First-principles data

r²SCAN on r²SCAN+rVV10 geometries gives a C atom (in C12H30N4W; bonded to 3 H and N; one of 4 alike) of reacted W(NtBu)2(NMe2)2 (split into C10H24N3W (on N and Ta) and C2H6N (on Ta)) on bare cubic TaN(100), distorted (coverage 0.65 per nm²) (remark: the thin slab distorts; the surface is metastable, as it has a lower form; other products may be lower) a Bader atomic charge q(C) in the electronic ground state of 0.32 e, a Bader charge on core-ionised C, counting the hole's positive charge of -0.78 e, a gain in QTAIM electron population of the adsorbate due to the core hole (exaggerates the charge transfer) of 0.55 and a highest minus lowest initial-state C 1s core-level shift (CLS) among like atoms of 0.31 eV.